DFT results

| Compound | Functional | Shortest nearest-neighbour distance across the interface [Å] | Interfacial dipole [eV] |
|---|---|---|---|
| Ti$_3$Se$_4$(10-10) [P6$_3$/m]/AlN(11-20) [P6$_3$mc] interface | r2SCAN+rVV10 | 1.97 | -0.09 |